First-principles data

formula, space group, case, functional, ¹³C hyperfine tensor eigenvalue with the smallest absolute value [MHz], intermediate-magnitude principal value of the ¹³C hyperfine tensor [MHz], ¹³C hyperfine tensor eigenvalue with the largest absolute value [MHz], core spin-polarisation contribution to the ¹³C Fermi contact term [MHz]
4H-SiC, P63mc, "Be on Si's site next to P on Si's site, 4H polytype, charge 0, spin 1/2, on the hexagonal site of Si and the quasi-cubic site of Si, about C1 symmetry, nucleus: C with 3 Si at 1.86 Å, with the most spin", DFT-HSE06, 18.2, 18.3, 174, -59.5
C, Fd-3m, "Al on C's site next to N on C's site, charge -1, spin 1/2, about Cs symmetry, nucleus: C with 3 C at 1.49 to 1.50 Å, with the most spin", DFT-HSE06, 130, 131, 319, -75.3